{"formula": "an SnS-type monolayer of SnSe", "case": "at +2% biaxial strain, uniform polarization reversal at fixed lattice", "xc": "DFT-PBEsol", "remark": "not checked against measurements", "polarization switching barrier [meV per 4-atom cell]": 1.29}
{"formula": "an isolated pair of neutral Cr and Kr atoms", "case": "lowest electronic state found, relative to the separate atoms", "xc": "scalar-relativistic Hartree-Fock", "remark": "not checked against measurements", "interatomic potential at 0.25 Å [eV]": 9084.4, "interatomic potential at 0.3 Å [eV]": 5970.5, "interatomic potential at 0.35 Å [eV]": 4101.1, "interatomic potential at 0.4 Å [eV]": 2792.9, "interatomic potential at 0.45 Å [eV]": 1968.9, "interatomic potential at 0.5 Å [eV]": 1437.9}
{"formula": "Ir(111) slab with a p(2×2) array of O adatoms in threefold fcc positions (¼ monolayer)", "case": "surface Ir atom (bonded to H and 9 Ir; 1.2 Å below the adsorbate-free surface's top heavy atom; one of 3 alike) beside intact adsorbed GaEt3, 0.98 nm⁻² coverage", "xc": "RPBE ΔSCF on r2SCAN+rVV10 geometries", "remark": "its lab check passed, but had no case like this; at best metastable, as a reacted form is lower", "binding energy of the Ir 4f7/2 photoemission line (zero at the Fermi level, calibrated using one measured line) [eV]": 60.22, "binding energy offset of the iridium 4f7/2 photoemission peak from the substrate's own peak [eV]": -0.59}
{"formula": "ψ-Au₃In₂", "case": "crystal structure from r2SCAN", "xc": "r2SCAN + SOC + Boltzmann transport with a constant mean free path", "remark": "not checked against measurements; the lattice has imaginary phonons at 295 K in one or more functionals", "orbital MR (B ⊥ I, Bλ = 100 T nm, three-axis average) [%]": 1.6, "orbital MR (B ⊥ I, Bλ = 1000 T nm, three-axis average) [%]": 48, "orbital LMR at B × MFP = 100 T nm (mean of three axes) [%]": 0.88, "orbital LMR at B × MFP = 1000 T nm (mean of three axes) [%]": 20}
{"formula": "a-InGaZnO₄ (low density, 5.24 g/cc)", "case": "In atom (neighbours O at 2.15, 2.21, 2.25, 2.30 and 2.48 Å; H at 1.76 Å; nearest metal Zn at 2.91 Å; 1.76 Å from the defect) at an O vacancy holding two H (charge 0; as two H on metals; the missing O was bonded to 2 Ga and 1 Zn; nearest metals Ga at 1.7 Å, Ga at 1.9 Å, Zn at 3.4 Å, In at 3.9 Å and Ga at 4.1 Å)", "xc": "HSE06 ΔSCF on r2SCAN geometries", "remark": "not checked against measurements; a learned potential made the glass", "In 3d binding energy relative to the average for indium in the defect-free film [eV]": -0.10}
{"formula": "amorphous In-Ga-Zn oxide (In:Ga:Zn = 1:2:1)", "case": "In atom (bonded to 6 O at 2.03 to 2.49 Å), defect-free, quenched sample 3", "xc": "HSE06 on r2SCAN geometries", "remark": "such values missed their lab check, which had only other elements; a learned potential made the glass", "¹¹⁵In nuclear quadrupole coupling constant (C_Q) [MHz]": -432}
{"formula": "bare Rh(111) surface", "case": "C atom (bonded to 3 H and C; C-C 1.50 Å) of intact adsorbed acetylacetone (enol), 1.01 nm⁻² coverage", "xc": "RPBE ΔSCF on r2SCAN+rVV10 geometries", "remark": "not checked against measurements", "core-level C 1s binding-energy shift (relative to C bonded to 3 H and C in gaseous Hacac, 1.49 Å from its heavy neighbour, after adding the adsorbate-free surface's work function) [eV]": -1.65}
{"formula": "reaction Ru(dmpd)2* → Ru(CH3C(CH)CHC(CH2)CH3)(dmpd)* + H* on Ru(0001) precovered with 10.1 H per nm²", "case": "1.59 nm² cell, dmpd: 2,4-dimethylpentadienyl", "xc": "harmonic transition-state theory on optB88-vdW//rev-vdW-DF2", "remark": "the same calculation in rev-vdW-DF2 missed its lab check on clean surfaces' barriers; the barrier may be too high, as the path starts above the reactants' lowest state; the search may have missed a lower arrangement of the layer; only an estimate, as no saddle converged; may be too fast, as any rise to the separated fragments isn't counted", "log10(k1/s⁻¹), forward step, T = 200 °C": 7.3, "log10(k1/s⁻¹), forward step, T = 300 °C": 8.2, "log10(k1/s⁻¹), forward step, T = 400 °C": 8.9}
{"formula": "amorphous HfO₂ surface with 6.7 OH groups per nm² following the reaction MoOCl₄ → MoOCl₃* + Cl*", "case": "reaction MoOCl3* + H2 → MoHOCl2* + HCl, 10 Pa gas pressure, 1.19 nm² cell", "xc": "transition-state theory on r2SCAN+rVV10", "remark": "not checked against measurements; a lower path may exist; one patch of a glass that a learned potential made; other bonds change too; the precursor's own reaction is doubtful; the reference surface relaxed to a lower form", "log10 kr (reverse reaction, kr in s⁻¹) at 250 °C": 7.1}
{"formula": "Ir(SiH₃)(CO) → Ir(SiH₃) + CO (gas phase)", "xc": "CCSD(T)//ωB97X-D3(BJ)", "remark": "not checked against measurements; includes a large, rough spin-orbit shift", "BDE at 0 K [eV]": 2.53}
{"formula": "reaction ReO₃F(g) → ReO₃(g) + F(g)", "xc": "r2SCAN-D4//ωB97X-D3(BJ)", "remark": "not checked against measurements", "BDE at 0 K [eV]": 5.65}
{"formula": "gas-phase DEA reaction BFI₂ + e⁻ → BFI⁻ + I", "xc": "PBE0-D3(BJ)//ωB97X-D3(BJ)", "remark": "not checked against measurements", "thermochemical threshold at 0 K [eV]": 1.63}
{"formula": "the reaction CH3* → CH2* + H* on Si-terminated TaSi2(10-12)", "xc": "optB88-vdW//rev-vdW-DF2", "remark": "not checked against measurements; the surface itself rearranges", "ΔE_rxn (species adsorbed separately) [eV]": 0.14}
{"formula": "cubic AlP", "case": "Sb atom occupying an Al lattice site (Sb_Al), electrically neutral", "xc": "DFT-PBEsol", "remark": "from a small supercell, whose images affect the defect strongly", "Sb-P bond length (4 nearest P atoms) [Å]": 2.64}
{"formula": "LiCu₂Sn", "sg": "P6₃/mmc", "case": "crystal structure from r2SCAN", "xc": "DFT-r2SCAN", "average carrier speed at the Fermi level [×10⁵ m/s]": 10.3}
{"formula": "Si-N hydrolysis reaction, assisted by H₂PO₄⁻, in aqueous etching of silicon nitride (modeled as a Si(NH₂)₂F-NHSiH₃ cluster)", "case": "microsolvated by 3 extra waters, 1 mol/L etchant, associative route", "xc": "r2SCAN-D4/SMD//B3LYP-D4", "remark": "this method missed its lab check", "Gibbs free energy of the fourth intermediate (adduct) relative to the separated reactants at 25 °C [kJ mol⁻¹]": -37.9, "Gibbs energy of the fifth transition state relative to the separated reactants (Si-O forms, 25 °C) [kJ/mol]": -13.6, "ΔG(INT5, adduct) at 25 °C relative to separated reactants [kJ mol⁻¹]": -28.3, "free energy of the sixth intermediate, an adduct, with respect to the isolated reactants at 25 °C [kJ mol⁻¹]": -48.8, "Gibbs energy of the seventh transition state relative to the separated reactants (H transfer, 25 °C) [kJ/mol]": -48.3, "free energy of the seventh intermediate, an adduct, with respect to the isolated reactants at 25 °C [kJ mol⁻¹]": -56.2}